We ran DFT-PBE on TiHfO₄ (space group P2₁/c, #14) ([001], [010] shear strain component = +6.75%) and found that its mean electron effective mass is 1.06 m_e.
When cubic perovskite TaAgO₃ (-3% (001) biaxial strain) is calculated with DFT (LDA), the mean electron effective mass is 0.34 m_e.
We ran PBE+D3(BJ) on In₂SeS (space group P3̄m1, #164) and found that its mean electron effective mass is 0.10 m_e.
We ran DFT-PBEsol on CdZn3S4 (space group P3m1) (+2.4% uniaxial strain along [1-100]) and found that its mean electron effective mass is 0.15 m_e.
We ran DFT-PBEsol on SnGeSi₁₀ (space group Cm, #8) (+2.4% (001) biaxial strain, out-of-plane dimension fixed) (remark: doubtful: the gap is so narrow that the bands may be inverted) and found that its mean electron effective mass is 0.29 m_e.
We ran DFT-r2SCAN on TiCaO₃ (space group Pm3̄m, #221) (lattice parameters set to CaSnO₃ values) and found that its mean electron effective mass is 0.69 m_e.
When SnSiO₄ (space group P321, #150) is calculated with DFT-PBEsol, the mean electron effective mass is 0.50 m_e.
We ran DFT-PBE on Pb₂TeO₅ (space group C2/c, #15) and found that its mean electron effective mass is 0.48 m_e.
When GaYCu₂S₄ (space group I4̄, #82) is calculated with DFT-PBEsol, the mean electron effective mass is 0.27 m_e.
When CsMgF3 (space group Pm-3m) (+3% uniaxial strain along [111], other dimensions held) is calculated with PBE+D3(BJ), the mean electron effective mass is 0.44 m_e.
We ran DFT-r2SCAN on cubic TiBaO₃ (-4.5% (001) biaxial strain) and found that its mean electron effective mass is 0.59 m_e. As measured, unstrained TiBaO3 (phase not stated) has an electron mass of 10 m_e (smallest effective mass, slightly oxygen-deficient).
When TiMg₂GeO₆ (space group R3, #146) (+0.5% (0001) biaxial strain) is calculated with BLYP, the mean electron effective mass is 1.28 m_e.
When Al₂GaYN₄ (space group P4̄2m, #111) is calculated with DFT (LDA), the mean electron effective mass is 0.25 m_e.
We ran DFT-PBE on SnHfO₄ (space group Cmmm, #65) (+1.6% (100) biaxial strain) and found that its mean electron effective mass is 0.31 m_e.
When W₂GaCuO₈ (space group P2, #3) is calculated with DFT-r2SCAN, the mean electron effective mass is 1.76 m_e.
When TiCSi₂O₈ (space group C2, #5) is calculated with DFT-PBE (remark: doubtful), the mean electron effective mass is 4.99 m_e.